DFT results

Task: estimate the r2SCAN+rVV10 result for a loss peak (mostly the bend of OH bonded to Si; the lower in wavenumber of 2 such) in the infrared difference spectrum (after less before, reacting groups only, field normal to the surface, 20 cm-1 line width) of the step O-H* + O-Hf(C5H5)(NMe2)2* → (O)2Hf(C5H5)(NMe2)* + HNMe2 (earlier: HfCp(NMe2)3 binds at O-H and loses NMe2 as HNMe2) on amorphous SiO₂ slab bearing 4.1 OH per square nanometer of surface (simulation cell of 1.5 nm²) (remark: not checked against measurements; one small patch, and a learned potential made the glass; the product may have lower forms).
Answer: loss of infrared intensity per cell, expressed as that of a single line of equal height 5.9 km/mol

Task: estimate the r2SCAN+rVV10 result for a loss peak (mostly the Ge-H stretch of GeH bonded to three Ge) in the infrared difference spectrum (after less before, reacting groups only, field normal to the surface, 20 cm-1 line width) of the step Ge-H* + HfCl4 → Ge-HfCl3* + HCl on H–Ge(111) (one Ge–H bond per surface Ge) (simulation cell of 1.2 nm²) (remark: not checked against measurements; this method's intensities are noisy on Si and Ge, and weak ones by twofold or more; the product may have lower forms).
Answer: loss of infrared intensity per cell, expressed as that of a single line of equal height 28 km/mol

Task: estimate the r2SCAN+rVV10 result for a loss peak (mostly the Ge-H stretch of GeH2 bonded to two Si) in the infrared difference spectrum (after less before, reacting groups only, field normal to the surface, 20 cm-1 line width) of the step Cl* + H* → HCl(g) (with one atom from each of two neighbouring top atoms that aren't dimerised (SiH-Cl and GeH-H); each site atom also has an outer H) on otherwise H-terminated Si(001)-2×1 (simulation cell of 2.4 nm²) (remark: not checked against measurements; this method's intensities are noisy on Si and Ge, and weak ones by twofold or more; the product may have lower forms).
Answer: loss of infrared intensity per cell, expressed as that of a single line of equal height 1.7 km/mol

Task: estimate the r2SCAN+rVV10 result for a loss peak (mostly the N-H stretch of weakly hydrogen-bonded NH bonded to two Si) in the infrared difference spectrum (after less before, reacting groups only, field normal to the surface, 20 cm-1 line width) of the step N-H* + SiMe3Cl → N-SiMe2Cl* + CH4 on (0001) surface of β-Si₃N₄ bearing 6.0 NH₂ and 6.0 NH per square nanometer (simulation cell of 1.5 nm²) (remark: not checked against measurements; the product may have lower forms).
Answer: loss of infrared intensity per cell, expressed as that of a single line of equal height 11 km/mol